| formula | symmetry | system | theory | remark | result |
|---|---|---|---|---|---|
| Sr2Pd2Al | No. 43 | - | SCAN | - | density of states within about 0.2 eV of the Fermi level 0.503 states/eV per atom |
| Nb3Mn2Pd | No. 123 | - | OFR2 | - | density of states within about 0.2 eV of the Fermi level 0.527 states/eV per atom |
| FePt2Cd | No. 123 | - | PBEsol+SOC | - | density of states within about 0.2 eV of the Fermi level 0.617 states/eV per atom; largest spin moment on one atom 2.955 μB; largest orbital moment on one atom, in size 0.063 μB |
| Ir3PtAl4 | No. 166 | - | vdW-DF-cx | - | density of states within about 0.2 eV of the Fermi level 0.715 states/eV per atom |
| Y2Cu2Se | P-6m2 | - | LDA | - | density of states within about 0.2 eV of the Fermi level 0.584 states/eV per atom |
| CaPd2GeSi | No. 129 | - | r²SCAN | - | density of states within about 0.2 eV of the Fermi level 0.430 states/eV per atom |
| Ti2CuAl2 | No. 160 | - | BEEF-vdW | - | density of states within about 0.2 eV of the Fermi level 0.811 states/eV per atom |
| 3R-NbS2 | - | +3% strain along [11-20], no Poisson relaxation | LDA | doubtful: the average over energy may be far from the value at the Fermi level itself, and can even change the other way | density of states within about 0.2 eV of the Fermi level 0.927 states/eV per atom |
| Sc4BiS3 | I4/mmm | - | SOGGA | - | density of states within about 0.2 eV of the Fermi level 0.495 states/eV per atom |
| LaY2Co4Ga2 | No. 12 | +1.5% uniaxial strain parallel to [001] | r²SCAN | - | density of states within about 0.2 eV of the Fermi level 0.654 states/eV per atom; spin polarisation near the Fermi level -19.99 %; largest spin moment on one atom 1.531 μB |
| Y6Ga2CN | No. 123 | - | WC+SOC | - | density of states within about 0.2 eV of the Fermi level 0.318 states/eV per atom |
| Si | R-3m | - | WC | - | density of states within about 0.2 eV of the Fermi level 0.415 states/eV per atom |
| TiBrI2 | No. 40 | +1% uniaxial strain parallel to [010] | vdW-DF-cx | doubtful: the k-mesh, or the interpolation on it, may be too coarse | density of states within about 0.2 eV of the Fermi level 1.189 states/eV per atom; spin polarisation near the Fermi level 83.52 %; largest spin moment on one atom 0.455 μB |
| Sr2FeMoO6 | No. 123 | - | PBEsol+SOC | - | density of states within about 0.2 eV of the Fermi level 0.288 states/eV per atom; largest spin moment on one atom 3.407 μB; largest orbital moment on one atom, in size 0.061 μB |
| LaPdInGa2 | No. 44 | (100) biaxial strain, ε = +3% | vdW-DF-C09 | - | density of states within about 0.2 eV of the Fermi level 0.543 states/eV per atom |
| Ni3Pt4Cu | No. 123 | +2% uniaxial strain parallel to [001] | HSE | - | density of states within about 0.2 eV of the Fermi level 0.342 states/eV per atom; spin polarisation near the Fermi level -29.36 %; largest spin moment on one atom 1.325 μB |